First-principles data

Q: What does RPBE give for the (001) surface of BiGa$_{4}$AgRh$_{2}$Ni$_{3}$ (P4/nmm, #129)?
A: The adsorption energy of atomic hydrogen at the GGA-RPBE level is 0.74 eV.

Task: estimate the RPBE result for the (111) surface of TiMnMg$_{2}$N$_{4}$ (P2/m, #10) (slab: large) (remark: relaxed again into space group C2/m).
Answer: adsorption energy of atomic hydrogen at the GGA-RPBE level -0.74 eV, adsorption energy of atomic chlorine at the GGA-RPBE level -0.24 eV and RPBE adsorption energy difference E$_{ads}$(H) − E$_{ads}$(Cl) -0.50 eV

Task: estimate the RPBE result for the (010) surface of Ti$_{9}$N$_{10}$ (Cmmm, #65) (slab: large).
Answer: adsorption energy of atomic hydrogen at the GGA-RPBE level 0.33 eV

Task: estimate the RPBE result for the (112) surface of stannite HgCu$_{2}$GeTe$_{4}$ (I-42m, #121).
Answer: adsorption energy of atomic hydrogen at the GGA-RPBE level -0.21 eV, CO adsorption energy (RPBE) -0.54 eV and RPBE adsorption energy of H relative to that of CO 0.33 eV

Q: What does RPBE give for the (100) surface of Pd$_{3}$Ta$_{2}$Te$_{5}$ (Pnma, #62) (slab: large)?
A: The adsorption energy of atomic hydrogen at the GGA-RPBE level is 0.85 eV, the OOH adsorption energy (RPBE) is 4.58 eV and the RPBE adsorption energy of H relative to that of OOH is -3.74 eV.

Q: What does RPBE give for the (001) surface of MoTaN (P4/nmm, #129) (slab: large)?
A: The adsorption energy of atomic hydrogen at the GGA-RPBE level is -0.28 eV.

Q: What does RPBE give for the (001) surface of MoGeSi (P4/nmm, #129) (slab: large)?
A: The adsorption energy of atomic hydrogen at the GGA-RPBE level is 0.15 eV, the adsorption energy of atomic sulfur at the GGA-RPBE level is -0.60 eV and the RPBE adsorption energy difference E$_{ads}$(H) − E$_{ads}$(S) is 0.75 eV.

Task: estimate the RPBE result for the (100) surface of Os4GeSi3 (P21).
Answer: adsorption energy of atomic hydrogen at the GGA-RPBE level -0.35 eV, CH$_{3}$ adsorption energy (RPBE) 0.59 eV and RPBE adsorption energy of H relative to that of CH$_{3}$ -0.94 eV

Task: estimate the RPBE result for the (100) surface of Cr5Se8 (C2/m) (slab: large).
Answer: adsorption energy of atomic hydrogen at the GGA-RPBE level -0.32 eV, OH adsorption energy (RPBE) 0.88 eV and RPBE adsorption energy of H relative to that of OH -1.20 eV

Task: estimate the RPBE result for the (101) surface of IrMgGe (Pnma, #62).
Answer: adsorption energy of atomic hydrogen at the GGA-RPBE level -0.66 eV, OH adsorption energy (RPBE) -0.99 eV and RPBE adsorption energy of H relative to that of OH 0.33 eV

Q: What does RPBE give for the (112) surface of GaInPtYb (Pnma, #62)?
A: The adsorption energy of atomic hydrogen at the GGA-RPBE level is -0.31 eV.

Task: estimate the RPBE result for the (102) surface of CuLaSb$_{2}$ (P4/nmm, #129).
Answer: adsorption energy of atomic hydrogen at the GGA-RPBE level -0.06 eV

Task: estimate the RPBE result for the (101) surface of WTa$_{7}$Si$_{16}$ (I4/mmm, #139).
Answer: adsorption energy of atomic hydrogen at the GGA-RPBE level -0.38 eV, adsorption energy of atomic nitrogen at the GGA-RPBE level -1.22 eV and RPBE adsorption energy difference E$_{ads}$(H) − E$_{ads}$(N) 0.84 eV

Q: What does RPBE give for Ga$_{18}$Zn$_{3}$TaTi$_{6}$ (P4mm, #99) (remark: −0.31 eV on another face)?
A: The adsorption energy of atomic hydrogen at the GGA-RPBE level is 0.14 eV.

Task: estimate the RPBE result for the (100) surface of B20 GaPt (slab: large).
Answer: adsorption energy of atomic hydrogen at the GGA-RPBE level -0.10 eV, adsorption energy of atomic sulfur at the GGA-RPBE level -0.53 eV and RPBE adsorption energy difference E$_{ads}$(H) − E$_{ads}$(S) 0.43 eV

Q: What does RPBE give for the (100) surface of La$_{3}$PbSb$_{4}$S$_{12}$ (P1, #1) (remark: relaxed again to a volume 11% larger than its try's)?
A: The adsorption energy of atomic hydrogen at the GGA-RPBE level is -0.92 eV.

Task: estimate the RPBE result for the (112) surface of VMnCoIr5 (P4/mmm).
Answer: adsorption energy of atomic hydrogen at the GGA-RPBE level -0.46 eV, OH adsorption energy (RPBE) -0.30 eV and RPBE adsorption energy of H relative to that of OH -0.16 eV

Q: What does RPBE give for the (111) surface of Ga$_{2}$CoLi (Fm-3m, #225) (slab: large)?
A: The adsorption energy of atomic hydrogen at the GGA-RPBE level is -0.32 eV, the CH$_{3}$ adsorption energy (RPBE) is 0.80 eV and the RPBE adsorption energy of H relative to that of CH$_{3}$ is -1.12 eV.

Task: estimate the RPBE result for the (0001) surface of W$_{6}$Ti$_{12}$Pb$_{2}$N$_{21}$ (P-3, #147) (slab: large).
Answer: adsorption energy of atomic hydrogen at the GGA-RPBE level -0.35 eV, OH adsorption energy (RPBE) -0.11 eV and RPBE adsorption energy of H relative to that of OH -0.25 eV

Q: What does RPBE give for the (001) surface of Al$_{2}$ReW$_{8}$Si$_{6}$ (I4mm, #107) (slab: large)?
A: The adsorption energy of atomic hydrogen at the GGA-RPBE level is -0.25 eV.

Q: What does RPBE give for the (0001) surface of MoTa$_{3}$S$_{6}$ (P6$_{3}$/mcm, #193) (slab: large)?
A: The adsorption energy of atomic hydrogen at the GGA-RPBE level is -0.44 eV.

Q: What does RPBE give for the (201) surface of Al$_{7}$Cu$_{9}$Te$_{16}$ (P-4, #81)?
A: The adsorption energy of atomic hydrogen at the GGA-RPBE level is 0.00 eV, the CO adsorption energy (RPBE) is -0.48 eV and the RPBE adsorption energy of H relative to that of CO is 0.48 eV.

Q: What does RPBE give for Th5InAs4 (Cmcm)?
A: The adsorption energy of atomic hydrogen at the GGA-RPBE level is 0.14 eV.

Q: What does RPBE give for Al$_{3}$ZnCu$_{2}$RhNi (R3m, #160)?
A: The adsorption energy of atomic hydrogen at the GGA-RPBE level is -0.14 eV.